* O vacancy with added S near the interface of nitrided SiO2 on the polar faces of 4H-SiC, 0.9 Å into the amorphous SiO2 from interface 1, the Si face, (0001), of 4H-SiC against nitrided SiO2: r2SCAN meta-GGA (remark: one site in one model; not checked against measurements) passivation reaction energy (negative if exothermic) exchanging atoms with orthorhombic S8 (Fermi level at mid-gap of 4H-SiC) -2.00 eV, passivation reaction energy (negative if exothermic) from H2S, releasing H2 (Fermi level at mid-gap of 4H-SiC) -1.72 eV
* near-interface V_O–S defect in the a-Al2O3/β-Ga2O3(-201) stack, depth 1.1 Å in β-Ga2O3 (from interface 1): HSE06 hybrid DFT (remark: one site in one model; not checked against measurements) passivation reaction energy (negative if exothermic) exchanging atoms with orthorhombic S8 (Fermi level at mid-gap of β-Ga2O3) 0.87 eV, passivation reaction energy (negative if exothermic) from H2S, releasing H2 (Fermi level at mid-gap of β-Ga2O3) 1.29 eV
* N vacancy with added S near the interface of Si3N4 on the polar faces of GaN, 1.4 Å deep in GaN, interface 1, Ga-face (0001) GaN/Si3N4: HSE06 hybrid DFT (remark: one site in one model; not checked against measurements) passivation reaction energy (negative if exothermic) exchanging atoms with orthorhombic S8 (Fermi level at mid-gap of GaN) -1.75 eV, passivation reaction energy (negative if exothermic) from H2S, releasing H2 (Fermi level at mid-gap of GaN) -1.33 eV
* an O vacancy with added S near the interface of amorphous Al2O3 on amorphous InGaZnO4, 0.2 Å into the amorphous InGaZnO4 from interface 1: HSE06 hybrid DFT (remark: one site in one model; a lower structure may be missing; the passivant doesn't stay bonded at the defect; includes a wider rearrangement of the stack; an unsure charge correction; its depth differs with its charge; not checked against measurements) passivation reaction energy (negative if exothermic) exchanging atoms with orthorhombic S8 (Fermi level at mid-gap of amorphous InGaZnO4) -2.58 eV, passivation reaction energy (negative if exothermic) from H2S, releasing H2 (Fermi level at mid-gap of amorphous InGaZnO4) -2.16 eV